When Y3RuGa3Ge2 (space group No. 189) is calculated with HSE06, the formation energy is -0.9 eV/atom.
When pyrite-type GeN2 (ε_[111] = -1%, uniaxial) is calculated with LDA (remark: doubtful), the directionally averaged hole effective mass (harmonic mean) is 0.486 mₑ.
When SnZrO3 (space group No. 38) (biaxial ε∥ = -0.5%, (010) plane) is calculated with r2SCAN, the volume per atom is 14 Å^3/atom.
We ran optB88-vdW on BaSrRhGe (space group No. 160) (biaxial ε∥ = -1%, (0001) plane) and found that its density of states N(E) averaged over approximately EF ± 0.2 eV is 0.993 states/eV per atom.
When Fe2PtCo2Ni2 (space group No. 12) is calculated with PBEsol, the formation energy is 0.0 eV/atom.
We ran PET-OMAD-S (machine-learned potential) on Si7C3 (space group Cm) (remark: without LO-TO splitting) and found that its highest phonon wavenumber at q = 0 (without LO–TO splitting) is 848 cm^-1.
We ran HSE06 on In3Al3PSb5 (space group No. 25) (at the lattice parameters of In3Ga3PSb5) and found that its calculated E_gap is 0.0 eV.
When Na2HgSnSSe3 (space group Cm) is calculated with PET-OMAD-S (machine-learned potential), the lowest Γ-point phonon frequency excluding acoustic modes (imaginary reported as negative) is 44.66 cm^-1.
When Ba4Sr6PdAu (space group Pmmm) is calculated with PBEsol, the formation energy is -0.2 eV/atom.
When TiFe5B2 (space group Immm) is calculated with PET-OMat-S (machine-learned potential) (remark: without LO-TO splitting), the highest phonon wavenumber at q = 0 (without LO–TO splitting) is 580 cm^-1.
We ran B3PW91 on K2Au2TiSe4 (space group C222) and found that its strong-absorption onset (α = 10 μm⁻¹) is 2.860 eV, its reflectivity at 589 nm is 21.66 %, its refractive index at 589 nm is 2.741, its Im(ñ) at 589 nm is 0.000, its refractive index at 193 nm is 2.063 and its Im(ñ) at 193 nm is 1.226.
When Si2C3 (space group Imma) is calculated with rVV10, the density of states N(E) averaged over approximately EF ± 0.2 eV is 0.253 states/eV per atom.